First-principles data

| formula | case | functional | ground-state q_Bader(In) [e] | Bader atomic charge q(In) in the core-hole final state, hole charge counted [e] |
|---|---|---|---|---|
| clean bixbyite In2O3(111) surface | surface In atom (bonded to 5 O, and to O of the adsorbate; 0.9 Å below the adsorbate-free surface's top heavy atom) beside intact adsorbed MeOH, surface concentration Γ = 0.56 nm⁻² | r2SCAN on r2SCAN+rVV10 geometries | 1.92 | 2.36 |